- monoclinic ZrO2 (P21/c), C on O's site next to Ti on Zr's site, charge -2, on the O site with 4 Zr at 2.15 to 2.27 Å, atom: O with 2 Zr at 2.01 to 2.09 Å and 1 Ti at 2.30 Å, 2.3 Å from the defect: PBEsol ΔSCF on r2SCAN geometries (remark: such values missed their lab check) O 1s binding energy shift with respect to the corresponding site in the pristine bulk -0.86 eV, O 1s BE shift referenced to the mean over O sites in the pristine host -1.08 eV
- gaseous W(O)Et3, name: triethyloxotungsten: ωB97M-V//ωB97X-D3(BJ) (remark: not checked against measurements) AIE 6.31 eV
- SiC (P6_3mc), Mg substituting for Si at the C-core vacancy-type Frank partial dislocation, 4H polytype, b = 1/4[0001], ξ along ⟨11-20⟩, faulted (0001) plane, lowest-energy core among those searched, 12.3 Å line length per defect: DFT (r2SCAN) Mg nearest-neighbour distance at the dislocation core (q = -1) 2.06 angstrom, q_Löwdin(Mg) at the dislocation core, defect charge q = -1 1.59 e, Hirshfeld magnetic moment of Mg at the dislocation core in charge state -1 0.01 μ_B, distance r from the core center, most stable site, charge state -1 0.8 angstrom, excess Voronoi cell volume in the defect-free core at its preferred segregation site (charge state -1) -1.9 %
- α-cristobalite SiO2(101) with 4.9 single silanols per nm², C atom (in a molecule with no bond to the surface; bonded to 3 H and C; one of 6 alike) of intact adsorbed Mo(NtBu)2(NMe2)2, coverage 0.61 per nm²: HSE06 ΔSCF on r2SCAN+rVV10 geometries (remark: its lab check passed, but had no case like this) BE(C 1s) relative to E_vac of the surface prior to adsorption (single-line experimental calibration) 290.51 eV
- A-La2O3, Sc-on-La substitution, overall spin moment 1 μB when the defect charge is +1, 0 μB when it is 0: hybrid DFT (HSE06) (remark: the host also self-traps holes; such energies were too low in their lab check) vertical optical ionization energy, hole to the valence band, initial charge state +1 1.68 eV
- Ir_i in amorphous AlN, energetically preferred site of each cell, arithmetic mean over cells: HSE06 on r2SCAN geometries (remark: not checked against measurements; a learned potential made the glass; charge or spin leaves the guest in some cells) (3+/2+) thermodynamic transition level above the valence band edge 0.43 eV, (2+/+) thermodynamic transition level above the valence band edge 0.79 eV
- AlIr (Pm-3m), Ru diffusing by the vacancy mechanism, starting from Ru_Al + V_Al, lowest-energy pair with Ru moved to the Ir site: DFT (r2SCAN) q_Bader(Ru) at the transition state -1.95 e, magnetic moment of Ru at the transition state 0 μ_B, relaxation volume at the saddle point 3.1 Å³, nearest ruthenium-aluminum distance at the transition state 2.29 angstrom, nearest ruthenium-iridium distance at the transition state 2.56 angstrom
- a-In-Ga-O (cation ratio In:Ga = 3:1), In atom (bonded to 5 O; to 6 O without the defect; 2.92 Å from the defect) at interstitial H (charge -1; as H on metal; nearest metals Ga at 1.6 Å, Ga at 2.9 Å, In at 2.9 Å, In at 3.0 Å and Ga at 3.2 Å): DFT (r2SCAN) (remark: such values missed their lab check, which had only other elements; a learned potential made the glass; usually not the lowest form at this charge) C_Q(¹¹⁵In) -183 MHz, EFG tensor asymmetry 0.73
- CHCHCHCHCH on the (100) surface of rhodium: optB88-vdW//rev-vdW-DF2 (remark: the same calculation in rev-vdW-DF2 missed its lab check) formation energy referenced to gas-phase CH4 and H2 3.84 eV
- HfZrO4 (Pc), La on Zr's site next to N on O's site, an ordered alloy, in its lowest form at each charge: hybrid DFT (HSE06) (remark: the supercell may bias an open shell's anisotropy; not checked against measurements) minimum eigenvalue of the elastic dipole tensor P(q = +1), electron chemical potential at the VBM (positive for a defect that expands the host) 18.5 eV, P_2 (principal elastic dipole components ordered P_1 ≤ P_2 ≤ P_3, positive = expansive), q = +1, E_F = E_VBM 22.0 eV, largest elastic dipole eigenvalue at charge +1, Fermi energy at the valence-band maximum (positive if the lattice expands) 30.4 eV
- a-InGaZnO (In:Ga:Zn = 3:2:1), O atom (bonded to 1 In, 1 Ga and 2 Zn; to 1 Ga and 2 Zn without the defect; 3.84 Å from the defect) at interstitial H (charge +1; as a hydroxyl; nearest metals Ga at 2.4 Å, Zn at 2.4 Å, Zn at 2.6 Å, In at 2.6 Å and In at 2.7 Å): LAK on r2SCAN geometries (remark: such values missed their lab check; a learned potential made the glass) nuclear quadrupole coupling constant C_Q of ¹⁷O -3.66 MHz
- wurtzite AlN (P63mc), Ti on Al's site next to interstitial H, charge -1, spin 1/2, about Cs symmetry, nucleus: Ti with 1 H at 1.73 Å and 4 N at 1.99 to 2.13 Å, part of the defect and with the most spin: DD-PBE0 on HSE06 geometries atomic spin population (Voronoi partitioning) 0.837 electrons
- Ir (Fm-3m), cleavage fracture on a (111) plane decorated with Se_Ir substitutional defects, 3.91 Se atoms/nm² (1 per 4 primitive surface cells), charge-neutral supercell, cleaved between atomic layers 2.22 Å apart: DFT (r2SCAN) rigid separation energy in the large-separation limit 4.010 J/m^2
- Sc on Hf's site near the interface of monoclinic HfO2(001) on amorphous SiO2, m-HfO2, 1.1 Å from interface 2, 7×O coordination: hybrid DFT (HSE06) (remark: one site in one model; involves a charge at which the stack's own anions bond to each other; this method missed its lab check) effective correlation energy U_eff at charge state 0 0.00 eV
- antiparallel CdI2-type PbBr2 bilayer sliding from AbC AcB to AbC BaC stacking, atomic planes listed from the bottom, A/B/C for anions and a/b/c for cations: r2SCAN+rVV10 (remark: not checked against measurements) electrostatic potential step change (top − bottom, in vacuum) 69.3 mV, 2D switchable OOP polarization (half the absolute change in dipole moment per area) 0.307 pC/m, interlayer binding energy 10.26 meV/Å^2, sliding activation barrier E_a 20.46 meV per unit cell, sliding energy barrier per unit area 1.234 meV/Å^2, maximum lateral force per unit area during interlayer sliding 253 MPa
- diamond (C), substitutional Se, M_tot = 0 μ_B at q = 0, M_tot = 1 μ_B at q = -1, metastable state at q = 0: DD-r2SCAN (remark: such barriers missed their lab check, and real ones can be far lower) classical electron trapping barrier from configuration-coordinate potential energy curves, defect charge 0 before capture 0.01 eV, Marcus-theory energy barrier to electron capture, initial charge 0 0.00 eV
- TiN(100) surface, no adsorbates or surface termination groups, reaction SiHCl3 → SiHCl2* + Cl* (dissociative adsorption), surface supercell of 1.16 nm²: r2SCAN+rVV10 (remark: this method missed its lab check on barriers) transition-state energy relative to the adsorbed state 0.39 eV, energy of the transition state above the separated reactants -1.58 eV, reverse reaction barrier 0.25 eV
- IrO2 (P42/mnm), Li on Ir's site, rich limits set by the pure elements or spontaneous vacancies, ignoring other compounds: DFT (r2SCAN) (remark: not checked against measurements) heat of solution of bulk lithium at the Ir-rich limit -1.13 eV, heat of solution of bulk lithium at the O-rich limit -3.99 eV
- a single Sb adatom at a B step (with a triangular microfacet) of Hf(0001): transition-state theory on RPBE with PBEsol's prefactor (remark: the same calculation in r2SCAN+rVV10 missed its lab check on barriers; the program warned about an electronic state; the prefactor is assumed, and may be tenfold off) Γ_ex per path for step descent at 25 °C 2.6e+09 s⁻¹, Γ_ex per path for step descent at 100 °C 9.5e+09 s⁻¹, Γ_ex per path for step descent at 250 °C 4.2e+10 s⁻¹
- a-InGaZnO (In:Ga:Zn = 2:3:1), O atom (bonded to 3 Ga at 1.84 to 2.32 Å), defect-free quenched configuration #4: DFT (r2SCAN) (remark: such values missed their lab check; a learned potential made the glass) nuclear quadrupole coupling constant C_Q of ¹⁷O 4.95 MHz, EFG tensor asymmetry 0.36
- interstitial O near the interface of amorphous Al2O3 on amorphous In3GaZn2O8, 6.2 Å into the amorphous In3GaZn2O8 from interface 2, bonded to 1 In + 2 O at charge +2, bonded to 2 In + 1 Zn at charge -2: hybrid DFT (HSE06) (remark: one site in one model; the defect moves or rebonds away from this site; not converged with the cell's size; its depth differs with its charge; this method missed its lab check) effective correlation energy U_eff at charge state -1 -0.63 eV
- HfF4 (-111), reaction Hf(CH3)2* + F* + CH4(g) → Hf(CH3)3* + HF(g) at a top Hf atom (originally bonded to 6 F), cell area 1.78 nm²: ωB97M-V//r2SCAN+rVV10 (remark: not checked against measurements) ligand-uptake reaction energy 3.11 eV
- (0001) slab of Al0.67Sc0.33N in the wurtzite structure between the IrO2 faces of shorted SrIrO3(001) electrodes, 8 cation planes thick, ordered alloy with zigzag chains of the rarer cation, cubic perovskite SrIrO3 strained to fit the film, single domain, polarity named as it started, planes counted from the interface that the polarization points away from: r2SCAN+rVV10 (remark: not checked against measurements; the electrode is strained by up to 5.1%; the film didn't stay uniform, so its phase and any polarization are only the starting ones; an electrode reconstructed; an interface reacted) out-of-plane polar off-centering of cations relative to anions in cation plane 7 0.46 angstrom, out-of-plane polar off-centering of cations relative to anions in cation plane 8 0.49 angstrom
- Si2Cl6 adsorbed on the hydroxylated (-111) surface of monoclinic HfO2 carrying 2.3 terminal OH, 2.3 bridging OH and 2.3 H2O per nm², coverage 0.76 per nm², reacted: split into Si2Cl4 (on O) and 2 × Cl (on Hf), 2 Si-Cl bonds opened: rev-vdW-DF2//r2SCAN+rVV10 (remark: not checked against measurements; other products may be lower) adsorption energy of the reacted state relative to the gas-phase molecule (negative if exothermic) -2.14 eV